Computed values

HSE06 gives Sr2B2O5 in P21/c a theoretical least direct gap of 6.09 eV and a theoretical band gap with spin-orbit coupling of 6.09 eV.